r2SCAN+rVV10 predicts that Sb_6 cluster on monolayer MoTe2 (lowest flat-lying form) (remark: the flat form isn't level) has a d_min(Sb-Sb) in the cluster of 2.66 Å, a closest contact with a surface Te atom of 3.33 Å, a net Bader charge of the cluster of 0.02 e, a total Hirshfeld spin moment of the cluster of 0.0 Bohr magnetons and an adhesion energy of the cluster to the support, without cluster relaxation energy (positive = attractive) of 1.23 eV.

r2SCAN+rVV10 gives 4-atom antimony cluster on the (111) surface of aluminum (lowest flat-lying form) a d_min(Sb-Sb) in the cluster of 3.06 Å, a closest contact with a surface Al atom of 2.68 Å, a total Hirshfeld spin moment of the cluster of 0.0 Bohr magnetons and an adhesion energy of the cluster to the support, without cluster relaxation energy (positive = attractive) of 8.28 eV.

DFT-PBEsol gives Sb4 cluster adsorbed on clean RuO2(110) (lowest heaped or upright form) (remark: the slab's magnetism may be an artefact) a d_min(Sb-Sb) in the cluster of 2.82 Å, a closest contact with a surface O atom of 2.04 Å, a net Bader charge of the cluster of 1.73 e, a total Hirshfeld spin moment of the cluster of 0.0 Bohr magnetons and an adhesion energy of the cluster to the support, without cluster relaxation energy (positive = attractive) of 4.58 eV.

r2SCAN+rVV10 gives Sb3 cluster adsorbed on clean TiC(100) (lowest flat-lying form) a d_min(Sb-Sb) in the cluster of 2.99 Å, a closest contact with a surface C atom of 2.15 Å, a net Bader charge of the cluster of 0.42 e, a total Hirshfeld spin moment of the cluster of 0.0 Bohr magnetons and an adhesion energy of the cluster to the support, without cluster relaxation energy (positive = attractive) of 6.20 eV.